| compound | space group | method | remark | result |
|---|---|---|---|---|
| Ni5 Pd1 | P-62m | PBEsol | - | frequency of the lowest Γ-point optical mode (negative values denote imaginary frequencies) 130.7 1/cm |
| ilmenite-type zinc metatitanate | R-3 | PBEsol+DMFT | - | maximum PM-phase persistent d-shell moment 0.016 μ_B; largest unscreened (instantaneous) d-shell local moment 1.172 μ_B |
| B4 La1 Pr1 Rh6 | P6/mmm | r2SCAN+SOC | - | net spin moment 0.2 μ_B/atom |
| Cd2 S2 Te3 Zn3 | R3m | PBEsol | without LO-TO splitting | maximum zone-center phonon frequency (no LO-TO splitting) 311 1/cm |